Computed values

r2SCAN gives RhCdF6 (space group #148) a net moment of 0.1 μB/atom.
r2SCAN+U predicts that MgScMoO4 (space group Imma) has a net moment of 0.0 μB/atom.
r2SCAN+U gives Co3OF5 (space group #6) a net moment of 0.0 μB/atom.
r2SCAN+U gives PuIn3Cl6 (space group #14) a net moment of 0.5 μB/atom.
r2SCAN predicts that Al8Cr3 (space group #12) has a net moment of 0.0 μB/atom.
r2SCAN predicts that Ba2Ca4N (space group I4/mmm) has a net moment of 0.0 μB/atom.
r2SCAN predicts that sodium ferrate(IV) (Na4FeO4) (space group #2) has a net moment of 0.0 μB/atom.
r2SCAN predicts that Co5Si (space group P4/mmm) has a net moment of 1.3 μB/atom.
r2SCAN+U predicts that V2CoCuO7 (space group #1) has a net moment of 0.2 μB/atom.
r2SCAN gives Ir2MnHf3 (space group #123) a net moment of 0.0 μB/atom.
r2SCAN predicts that MgFeAl9 (space group P63/mmc) has a net moment of 0.0 μB/atom.
r2SCAN predicts that Pd9Co2Cr (space group #123) has a net moment of 0.0 μB/atom.
r2SCAN+U gives V3Fe3Li4Sb2O16 (space group #1) a net moment of 0.3 μB/atom.
r2SCAN gives VMoCo6 (space group P4/mmm) a net moment of 0.3 μB/atom.
r2SCAN predicts that FeCu2SiSe4 (space group #121) has a net moment of 0.0 μB/atom.
r2SCAN gives CeEuAu2 (space group P21/m) a net moment of 2.1 μB/atom.
r2SCAN gives La5Zn (space group P4/mmm) a net moment of 0.0 μB/atom.
r2SCAN gives GaCo2Ca (space group #51) a net moment of 0.8 μB/atom.
r2SCAN gives Ni2Ti2Sc (space group #127) a net moment of 0.1 μB/atom.
r2SCAN+rVV10 gives PaHICl (space group #160) a net moment of 0.5 μB/atom.
r2SCAN predicts that MnPd2Zn (space group I4/mmm) has a net moment of 0.0 μB/atom.
r2SCAN predicts that Fe5Ni (space group Cmmm) has a net moment of 2.4 μB/atom.
r2SCAN gives RuAlSr2O6 (space group #225) a net moment of 0.0 μB/atom.
r2SCAN gives AgPtLa3 (space group #12) a net moment of 0.0 μB/atom.
r2SCAN gives Ag2RuY8 (space group #12) a net moment of 0.0 μB/atom.
r2SCAN gives Sn3AuNb12 (space group #47) a net moment of 0.0 μB/atom.
r2SCAN gives MnMoV2 (space group #225) a net moment of 0.1 μB/atom.
r2SCAN predicts that pentavanadium octasulfide (V5S8) (space group #12) has a net moment of 0.0 μB/atom.
r2SCAN+rVV10 gives VTeS (space group C2/m) a net moment of 0.0 μB/atom.
r2SCAN+rVV10 predicts that RhBa8N2 (space group #12) has a net moment of 0.1 μB/atom.
r2SCAN+U predicts that PuZn3Rb2F12 (space group #12) has a net moment of 0.2 μB/atom.
r2SCAN+U gives MnCeSr2O6 (space group #14) a net moment of 0.0 μB/atom.